Simulation summary

Crystal  Symmetry  Theory  Volume-normalised absorption cross-section of a small spherical particle in water over 400–700 nm [μm²/μm³]  Volume-normalised absorption cross-section of a small spherical particle in water over 700–1350 nm [μm²/μm³]
PdRu5V4  P4/mmm  r2SCAN meta-GGA  6.8  2.8
La2Cu2GeSi  P-6m2  r2SCAN meta-GGA  15  5.8
Au2ZnSb  R-3m  r2SCAN meta-GGA  11  2.1
Ga3AgMg2  Pmm2  r2SCAN meta-GGA  8.4  2.0
LuPd2Sn  Fm-3m  r2SCAN meta-GGA  25  6.2
HfAu4Zn5  P4/mmm  r2SCAN meta-GGA  18  2.8
HfNi3  P63/mmc  r2SCAN meta-GGA  11  2.6
Ga3PtBa  Cmcm  r2SCAN meta-GGA  21  5.0
Al2Ga4Zn3  P3m1  r2SCAN meta-GGA  1.9  0.57
AgCu7  C2/m  r2SCAN meta-GGA  29  1.1
LaY2AcSe4  P2/m  r²SCAN+rVV10  47  8.6
La6AsP3S2  C2/m  r²SCAN+rVV10  9.7  16